Computed values

MS0 predicts that a neutral Sn vacancy defect (4-fold site) in Sn₄BaSb₂ in R3̄m (28-atom cell, from the pure elements) (remark: doubtful: it includes the strain energy of another functional's geometry) has a defect formation energy of -0.16 eV.

HSE06 predicts that a neutral La vacancy defect (next to 4 Sb and 2 Se) in La₂SbSe in P4/mmm (32-atom cell, from the pure elements) (remark: doubtful: it includes the strain energy of another functional's geometry) has a defect formation energy of 3.40 eV.